[r2SCAN] monoclinic HfO2 in P21/c, La on Hf's site, charge -1 (remark: such values missed their lab check, which had only other elements; the frozen core may make Hf's shifts 10 to 20% too large): initial-state Hf 4f binding-energy shift from the perfect crystal (one atom 3.4 Å from the defect's centre) = -0.32 eV, initial-state Hf 4f binding-energy shift from the perfect crystal (mean over 2 atoms 3.5 Å from the defect's centre, the lower in value of 2 sorts there) = -0.28 eV, initial-state Hf 4f binding-energy shift from the perfect crystal (mean over 3 atoms 3.5 Å from the defect's centre, the higher in value of 2 sorts there) = -0.18 eV, initial-state Hf 4f binding-energy shift from the perfect crystal (one atom 3.6 Å from the defect's centre) = -0.19 eV